DFT results

With r2SCAN, we obtain for interfacial Ag in the Rh(111)/Al₂O₃(0001) coincidence interface (alpha polymorph of Al₂O₃, Al-terminated) (0.75 nm² of interface per solute atom, surface cell ratio 3:1, relative rotation 30°, residual Al₂O₃ strain -2.2% / -2.2%) (remark: not checked against measurements; an idealized interface, with no sites tried inside the Al2O3; the cell's two interfaces act on each other across the thin layer; the host has moments that may be an artifact) a free-surface segregation energy of a substitutional solute in rhodium, segregated to the Rh fracture surface (negative if bound) of -1.07 eV.
With r2SCAN, we obtain for Ni at the coincidence boundary between Rh (111) and Ti (0001) (1.00 nm² of interface per solute atom, supercell with 16:13 surface cells, rotation angle 13.9°, in-plane strains in Ti of 1.6% and 1.6%) (remark: not checked against measurements; an idealized interface, with no sites tried inside the Ti; a lower structure may exist; the conductor would break within itself first) a free-surface segregation energy of a substitutional solute in rhodium, segregated to the Rh fracture surface (negative if bound) of -0.20 eV.